First-principles data

Within r2SCAN-D4//ωB97X-D3(BJ), the oxidative addition reaction Ir(Me-amd)(CO)2(g) + H2O(g) → IrH(Me-amd)(OH)(CO)2(g) (Me-amd: N,N'-dimethylacetamidinate) (remark: the same calculation in ωB97M-V missed its lab check on activation energies) is found to have an activation enthalpy at 298 K relative to the separated reactants on the singlet surface of 127.5 kJ mol⁻¹.
Within PBE0-D3(BJ)//ωB97X-D3(BJ), the gas-phase proton-transfer reaction WO2ClI + HI → WO2I2 + HCl (remark: the same calculation in ωB97M-V missed its lab check on activation energies) is found to have an activation enthalpy at 298 K relative to the separated reactants on the singlet surface of 47.3 kJ mol⁻¹.
Within r2SCAN-D4//ωB97X-D3(BJ), the gas-phase protolysis MoCp2Cl2 + HCl → MoCpCl3 + CpH (remark: the same calculation in ωB97M-V missed its lab check on activation energies; spin-contaminated; part of the path wasn't followed, so the barrier may be higher) is found to have an activation enthalpy at 298 K relative to the separated reactants on the singlet surface of 98.8 kJ mol⁻¹.
gas-phase ligand exchange between SiBr4 and SiH(CH3)3 to form SiHBr3 and SiBr(CH3)3 was studied in ωB97M-V//ωB97X-D3(BJ) (remark: not checked against measurements), where its activation enthalpy at 298 K relative to the separated reactants on the singlet surface equals 157.8 kJ mol⁻¹.
the gas-phase proton-transfer reaction SiBr4 + PH3 → PH2SiBr3 + HBr was studied in PW6B95-D3(BJ)//ωB97X-D3(BJ) (remark: the same calculation in ωB97M-V missed its lab check on activation energies), where its activation enthalpy at 298 K relative to the separated reactants on the singlet surface equals 137.9 kJ mol⁻¹.
the gas-phase proton-transfer reaction SiH3N(CH3)2 + (CH3)2NNH2 → SiH3NHN(CH3)2 + HN(CH3)2 was studied in ωB97M-V//ωB97X-D3(BJ) (remark: this method missed its lab check on activation energies), where its activation enthalpy at 298 K relative to the separated reactants on the singlet surface equals 91.7 kJ mol⁻¹.
Within CCSD(T)//ωB97X-D3(BJ), the gas-phase proton-transfer reaction BI2CH3 + HI → BI3 + CH4 (remark: the same calculation in ωB97M-V missed its lab check on activation energies; its basis overbinds saddles with such heavy atoms, so the barrier is probably too low) is found to have an activation enthalpy at 298 K relative to the separated reactants on the singlet surface of 109.5 kJ mol⁻¹.
the gas-phase proton-transfer reaction GeHI3 + HI → GeI4 + H2 was studied in PW6B95-D3(BJ)//ωB97X-D3(BJ) (remark: the same calculation in ωB97M-V missed its lab check on activation energies), where its activation enthalpy at 298 K relative to the separated reactants on the singlet surface equals 160.2 kJ mol⁻¹.